Calculated properties

Task: estimate the rev-vdW-DF2 result for AlB2-type NbB2 in P6/mmm (+1% uniaxial strain along [0001]).
Answer: volume per atom 9.3 Å^3/atom

Task: estimate the DFT-LDA result for FeSi-type CoSi (4.5 GPa).
Answer: volume per atom 10.2 Å^3/atom

Q: What does GGA-PBEsol give for Si$_7$Ge in No. 215?
A: The volume per atom is 20.3 Å^3/atom.

Q: What does r²SCAN give for β-LiAl in No. 227 (+3% uniaxial strain parallel to [111])?
A: The volume per atom is 16.4 Å^3/atom.